DFT results

At the rev-vdW-DF2 level, TiF4 adsorbed on Ru(0001), with a quarter layer of O in hcp hollows (2×2) (coverage 0.99 per nm², intact) (remark: a bond of the surface opens) shows a shortest bond from adsorbate Ti to surface O of 1.89 angstrom. At the LAK + defect scattering theory level, substitutional Cr (Cr_Mo) in molybdenum (Mo) in #229 shows a residual resistivity per atomic percent in the dilute limit of 0.196 μΩ cm per at.%. According to r²SCAN+rVV10, a free-standing (101) film of 8 cation layers cut from polar orthorhombic (Pca21) Hf0.5Zr0.5O2 (polar axis c, Hf and Zr in alternate planes, at -1.5% biaxial strain, with 1 × (OH⁻ added on the positive face and H⁺ added on the negative face) per 36 Å² cell) (remark: not checked against measurements) has a mean Bader charge of the cations in cation layer 7 from the face the polarization points toward of 2.66 e and a mean Bader charge of the cations in cation layer 8 from the face the polarization points toward of 2.60 e. At the LAK on r²SCAN geometries level, an In atom (bonded to 5 O; 3.40 Å from the defect) at interstitial H (charge -1; as a hydroxyl; nearest metals Zn at 2.6 Å, In at 2.6 Å, In at 2.7 Å, Ga at 3.0 Å and In at 3.4 Å) in a-InGaZnO4 model prepared by cooling at 270 K/ps (remark: such values missed their lab check, which had only other elements; a learned potential made the glass; metals trap two of the electrons, and in HSE06 such forms are almost never as stable as charge +1) shows a ¹¹⁵In nuclear quadrupole coupling constant (C_Q) of -271 MHz. According to r²SCAN+rVV10//rev-vdW-DF2, cleavage of the bond between Ti and the N(CH3)2 ligand in Ti(N(CH3)2)Cl2* giving TiCl2* and N(CH3)2* on Al-terminated γ-TiAl(110) (remark: this method puts whole depositions too far uphill; the energy of spin polarization is rev-vdW-DF2's; the slab's lower magnetic state isn't used) has an energy of reaction with all species adsorbed separately of 0.40 eV. At the rev-vdW-DF2//r²SCAN+rVV10 level, the reaction O-H* + PH2(tBu) → O-PH(tBu)* + H2 (PH2(tBu) = (tert-butyl)phosphine) on amorphous Al2O3 film surface with an areal OH density of 7.2/nm² (lateral cell area: 1.11 nm²) (remark: not checked against measurements; one patch of a glass that a learned potential made; the slab has a lower form) shows a ΔE_rxn (separated reactants → adsorbed products) of -0.50 eV, a ΔE_rxn (separated reactants → separated products) of -0.44 eV and a reaction energy for desorption of the gaseous product of 0.06 eV. According to hybrid DFT (HSE06), a substitutional Si impurity at the Al site (Si_Al) in w-aluminum nitride (defect charge of +1) has a Si-N bond length (4 nearest N atoms) of 1.78 angstrom and a spring constant along the Si–N axis for each of the 4 nearest N atoms of 11.8 eV/Å². At the RPBE//r²SCAN+rVV10 level, the reaction O-AlCl2* + OH → O-AlCl(OH)* + Cl (ligand's substitution by a radical; following O-H* + AlCl3 → O-AlCl2* + HCl; the grafted Al is bonded to one O and one OH of the surface) on α-cristobalite SiO2(101) surface with 4.9 single silanol groups/nm² (periodic cell with a 1.63 nm² cross section) (remark: not checked against measurements; an electron probably moves on adsorption; the surface has already gained unpaired spins) shows a reactant adsorption energy (negative if bound) of -0.96 eV.